{"formula": "BaHgSe2", "sg": "Pmc21, orthorhombic", "case": "La_Ba, on the 2a site, fractional coordinates 0, 0.1, 0", "xc": "DFT-HSE06", "remark": "further charges may be stable", "transition level above valence band (+1/0) [eV]": 1.54, "transition level below conduction band (+1/0) [eV]": 0.02}
{"formula": "Hf3SiO8", "sg": "I-42m, tetragonal", "case": "F_O, Wyckoff site 8i, x = 0.19, y = 0.19, z = 0.16", "xc": "r2SCAN with HSE06 band edges", "remark": "further charges may be stable", "unpaired electrons (charge +1)": 0.00, "unpaired electrons (charge 0)": 1}